DFT results

Crystal, Symmetry, Functional, Largest long-lived d-shell local moment in the paramagnetic state [μB], Largest instantaneous d-shell magnetic moment [μB], Ratio of the quasiparticle effective mass to the band mass
trigonal NbWGeC3, P3m1, PBEsol+DMFT, 0.089, 1.621, 1.031